r²SCAN+rVV10 gives the reaction O-WF5* + H2O → O-WF4(OH)* + HF (co-reactant's ligand exchange; following O-H* + WF6 → O-WF5* + HF; the grafted W is bonded to one O of the surface) on (0001) surface of α-Al2O3, hydroxylated with 15.3 bridging OH per nm² (periodic cell with a 1.37 nm² cross section) (remark: charges from the smooth valence density) an effective Bader charge at the TS geometry of the W atom taking part in the reaction of 3.26 e, an effective Bader charge at the TS geometry of the F atom taking part in the reaction of -0.77 e, an effective Bader charge at the TS geometry of the O atom taking part in the reaction of -1.25 e and an effective Bader charge at the TS geometry of the H atom taking part in the reaction of 0.70 e.
r²SCAN+rVV10 gives the reaction InMe3 → InMe2* + Me* (dissociative adsorption) on bare m-WO3(001) (1.08 nm² slab cell) (remark: the saddle covers only a later part of the step) a Bader atomic charge Q(W) of the reacting atom in the transition-state structure of 3.07 e, a Bader atomic charge Q(O) of the reacting atom in the transition-state structure of -0.94 e, a Bader atomic charge Q(In) of the reacting atom in the transition-state structure of 1.43 e and a Bader atomic charge Q(C) of the reacting atom in the transition-state structure of -0.40 e.